1. S2TeY3 [P-3m1, No. 164]: GGA-PBEsol ρ(300 K) 46 μΩ cm
2. VMoP2 [Pmc21], 2 + 2 superlattice: r²SCAN ρ(300 K) 22 μΩ cm